{"formula": "In6Te2Se3S", "sg": "Cm", "case": "under biaxial strain of -4.5% in the (010) plane, other dimensions fixed", "xc": "PBE+D3(BJ)", "mean nearest-neighbour (NN) spacing [Å]": 2.630, "smallest first-neighbour distance of sulfur [Å]": 2.511, "longest S bond length in the first coordination shell [Å]": 2.554}
{"formula": "2H-tungsten telluride", "xc": "rVV10", "mean nearest-neighbour (NN) spacing [Å]": 2.768, "lattice parameter a [Å]": 3.597, "c [Å]": 14.26, "mean Te-site bond distance (CN = 3) [Å]": 2.768}
{"formula": "Ni2PCl", "sg": "P-4m2", "case": "+1.6% biaxial strain in the (110) plane, other dimensions held", "xc": "GGA-PBE", "mean nearest-neighbour (NN) spacing [Å]": 2.236, "smallest first-neighbour distance of phosphorus [Å]": 2.177, "longest P bond length in the first coordination shell [Å]": 2.177}
{"formula": "calcium zirconium tin carbide (Ca3Zr3Sn2C2)", "sg": "P-4m2", "case": "under biaxial strain of +1% in the (100) plane, other dimensions fixed", "xc": "GGA-PBEsol", "mean nearest-neighbour (NN) spacing [Å]": 2.515, "smallest first-neighbour distance of carbon [Å]": 2.222, "longest C bond length in the first coordination shell [Å]": 2.509}
{"formula": "gallium triiodide", "case": "sheet, lattice parameters set to InI3 values", "xc": "GGA-PBE", "mean nearest-neighbour (NN) spacing [Å]": 2.862, "geometric thickness (center to center of the outermost atoms) [Å]": 3.239, "mean Ga-site bond distance (CN = 6) [Å]": 2.862}
{"formula": "WVS2Te2", "sg": "P3m1", "case": "lattice parameters set to WMoS2Te2 values", "xc": "rVV10", "mean nearest-neighbour (NN) spacing [Å]": 2.528, "mean V-site bond distance (CN = 6) [Å]": 2.557}
{"formula": "Ga7P6As", "sg": "R3m", "case": "[0001], [1-100] shear strain component = +2.25%", "xc": "GGA-PBE", "mean nearest-neighbour (NN) spacing [Å]": 2.387, "smallest first-neighbour distance of phosphorus [Å]": 2.379, "longest P bond length in the first coordination shell [Å]": 2.398}
{"formula": "Al8P2As3Sb3", "sg": "P3m1", "case": "lattice parameters set to Ga8P2As3Sb3 values", "xc": "GGA-PBE", "mean nearest-neighbour (NN) spacing [Å]": 2.502, "mean Al-site bond distance (CN = 4) [Å]": 2.545}
{"formula": "YLuO3", "sg": "P3m1", "case": "on the lattice of LaLuO3", "xc": "GGA-PBE", "remark": "doubtful", "mean nearest-neighbour (NN) spacing [Å]": 2.313}
{"formula": "barium copper gallium phosphide (BaCuGaP2)", "sg": "I-4m2", "case": "[100], [001] shear strain component = +2.25%", "xc": "GGA-PBE", "mean nearest-neighbour (NN) spacing [Å]": 2.625, "smallest first-neighbour distance of gallium [Å]": 2.430, "longest Ga bond length in the first coordination shell [Å]": 2.492}
{"formula": "K2ZnSiH8", "sg": "P3m1", "case": "lattice parameters set to Ag2ZnSiH8 values", "xc": "r2SCAN+D3(BJ)", "mean nearest-neighbour (NN) spacing [Å]": 1.687, "avg. 1NN shell distance (K site) [Å]": 2.679}
{"formula": "lithium silver oxide (LiAg3O2)", "sg": "Ibam", "case": "[010], [001] shear strain component = +2.25%", "xc": "GGA-PBEsol", "mean nearest-neighbour (NN) spacing [Å]": 2.048, "smallest first-neighbour distance of silver [Å]": 2.091, "longest Ag bond length in the first coordination shell [Å]": 2.115}
{"formula": "antimony tribromide", "sg": "C2/m", "case": "uniaxial ε_[100] = -2.4%, ε⊥ = 0", "xc": "PBE+D3(BJ)", "mean nearest-neighbour (NN) spacing [Å]": 2.819, "smallest first-neighbour distance of antimony [Å]": 2.816, "longest Sb bond length in the first coordination shell [Å]": 2.828}
{"formula": "ruthenium disulphide", "sg": "Pa-3", "case": "lattice parameters set to RuSe2 values", "xc": "GGA-PBEsol", "mean nearest-neighbour (NN) spacing [Å]": 2.384, "mean S-site bond distance (CN = 4) [Å]": 2.441}
{"formula": "CrNbCSi", "sg": "R3m", "case": "+2% biaxial strain in the (0001) plane, other dimensions held", "xc": "GGA-PBEsol", "mean nearest-neighbour (NN) spacing [Å]": 2.189, "smallest first-neighbour distance of niobium [Å]": 2.183, "longest Nb bond length in the first coordination shell [Å]": 2.183}
{"formula": "Ru-Rh-Al compound RuRhAl2", "sg": "Fm-3m", "case": "lattice parameters set to RuCoAl2 values", "xc": "GGA-PBE", "mean nearest-neighbour (NN) spacing [Å]": 2.541, "mean Rh-site bond distance (CN = 8) [Å]": 2.541}
{"formula": "yttrium oxyiodide", "sg": "P4/nmm", "case": "lattice parameters set to BiOI values", "xc": "PBE+D3(BJ)", "mean nearest-neighbour (NN) spacing [Å]": 2.642, "mean Y-site bond distance (CN = 4) [Å]": 2.263}
{"formula": "bismuth(III) arsenate", "sg": "I4_1/a", "case": "under biaxial strain of +2% in the (001) plane, other dimensions fixed", "xc": "GGA-PBE", "mean nearest-neighbour (NN) spacing [Å]": 1.869, "smallest first-neighbour distance of bismuth [Å]": 2.488, "longest Bi bond length in the first coordination shell [Å]": 2.564}
{"formula": "gallium trifluoride", "sg": "R-3c", "case": "lattice parameters set to AlF3 values", "xc": "GGA-PBEsol", "mean nearest-neighbour (NN) spacing [Å]": 1.889, "mean Ga-site bond distance (CN = 6) [Å]": 1.889}
{"formula": "VPBr", "case": "sheet, +1% in-plane biaxial strain", "xc": "GGA-PBEsol", "mean nearest-neighbour (NN) spacing [Å]": 2.419, "geometric thickness (center to center of the outermost atoms) [Å]": 3.093, "smallest first-neighbour distance of phosphorus [Å]": 2.339, "longest P bond length in the first coordination shell [Å]": 2.339}
{"formula": "zinc scandium lead oxide (ZnSc2PbO6)", "sg": "P-6m2", "case": "lattice parameters set to ZnIn2PbO6 values", "xc": "GGA-PBE", "mean nearest-neighbour (NN) spacing [Å]": 2.109, "mean Sc-site bond distance (CN = 7) [Å]": 2.345}
{"formula": "Ni3PSn2Cl", "sg": "R3m", "case": "+2% uniaxial strain along [11-20], other dimensions held", "xc": "GGA-PBE", "mean nearest-neighbour (NN) spacing [Å]": 2.335, "smallest first-neighbour distance of tin [Å]": 2.654, "longest Sn bond length in the first coordination shell [Å]": 3.322}
{"formula": "barium niobium silver antimonide (BaNbAg2Sb4)", "sg": "P4mm", "case": "lattice parameters set to BaZrAg2Sb4 values", "xc": "LDA", "mean nearest-neighbour (NN) spacing [Å]": 2.916, "mean Nb-site bond distance (CN = 12) [Å]": 3.141}
{"formula": "HfZr3O8", "sg": "I-42m", "case": "+1.5% uniaxial strain along [001], other dimensions held", "xc": "GGA-PBE", "mean nearest-neighbour (NN) spacing [Å]": 2.067, "smallest first-neighbour distance of hafnium [Å]": 2.057, "longest Hf bond length in the first coordination shell [Å]": 2.057}